Calculated properties

Q: What does r2SCAN+rVV10 give for the reaction O-As(NMe2)2* + H2O → O-As(NMe2)(OH)* + HNMe2 (co-reactant's ligand exchange; following O-H* + As(NMe2)3 → O-As(NMe2)2* + HNMe2; the grafted As is bonded to one O of the surface) on α-cristobalite SiO2(101) with 4.9 single silanols per nm² (1.63 nm² cell) (remark: not checked against measurements)?
A: The energy of adsorption of the unreacted species (exothermic taken as negative) is -0.80 eV, the overall reaction energy ΔE (isolated reactants → isolated products) is 0.08 eV, the energy of reaction ΔE_r at the most favourable site studied (reactants and products both separated) is -0.27 eV and the net energy change for adsorption plus surface reaction, starting from separated reactants and excluding product desorption is 0.18 eV.

Task: estimate the optB86b-vdW on r2SCAN geometries result for dissolved Sn in TaC (space group Fm-3m) (rich limits set by the pure elements or spontaneous vacancies, ignoring other compounds) (remark: the same calculation in r2SCAN missed its lab check).
Answer: equilibrium E_a for Ta-vacancy-assisted diffusion from the ground-state site, Ta-rich 8.20 eV, equilibrium E_a for C-vacancy-assisted diffusion from the ground-state site, Ta-rich 5.98 eV, equilibrium E_a for Ta-vacancy-assisted diffusion from the ground-state site, C-rich 7.61 eV and equilibrium E_a for C-vacancy-assisted diffusion from the ground-state site, C-rich 7.76 eV

Q: What does DD-RSH-CAM give for interstitial Ta in wurtzite AlN (space group P63mc) (remark: a lower state may be missing; a charge may not be stable; this method missed its lab check)?
A: The q_min (lowest stable charge state) is -2 e.

Task: estimate the PBE0-D3(BJ)//ωB97X-D3(BJ) result for the gas-phase dissociative ionization e⁻ + Mn(EtCp)(OH) → Mn(EtCp) + OH⁺ + 2 e⁻ (remark: not checked against measurements).
Answer: thermodynamic threshold (T = 0 K) 17.01 eV

Q: What does LAK on r2SCAN geometries give for an In atom (bonded to 5 O; 3.74 Å from the defect) at interstitial H (charge -1; as a hydroxyl; nearest metals Zn at 2.4 Å, Zn at 2.5 Å, In at 2.7 Å, In at 2.9 Å and In at 3.0 Å) in non-crystalline In–Ga–Zn oxide with [In]:[Ga]:[Zn] = 2:1:2 (remark: such values missed their lab check, which had only other elements; a learned potential made the glass; it may ionize in a larger cell; metals trap two of the electrons, and in HSE06 such forms are almost never as stable as charge +1; includes a lasting rearrangement of the glass)?
A: The ¹¹⁵In quadrupole coupling C_Q (eQV_zz/h) is 246 MHz.

Task: estimate the r2SCAN+rVV10 result for a surface Hf atom (bonded to 6 O, and to C of the adsorbate; 3.1 Å below the adsorbate-free surface's top heavy atom; one of 2 alike) beside intact adsorbed CH2 on amorphous HfO2 with 6.7 OH groups/nm² (θ = 0.84 nm⁻²) (remark: one small patch, and a learned potential made the glass; at best metastable, as a reacted form is lower; a bond of the surface opens).
Answer: shortest Hf–O bond length 2.02 Å, largest bonded Hf–O distance 2.24 Å and length of the Hf-C bond to the adsorbed species 2.54 Å

Q: What does PBEsol on HSE06 geometries give for the Ga-F pair (Ga_In–F_i) in cubic diindium trioxide (charge 0, spin 1/2, on the In site with 6 O at a mean 2.18 Å, about C1 symmetry, nucleus: In with 6 O at 2.13 to 2.24 Å, 3.47 Å from the atom with the most spin)?
A: The ¹¹⁵In nuclear quadrupole coupling constant is -110 MHz and the site spin magnetisation (Voronoi-cell integration) is -0.002 electrons.

Task: estimate the ωB97M-V/SMD//B3LYP-D4 with 12 explicit outer waters result for the C4H5O5 monoanion in an aqueous medium (singlet, protonated at alcohol O and carboxyl O; ligand, in any protonation state: L-malate).
Answer: average net IAO charge on all outer waters combined -0.28 e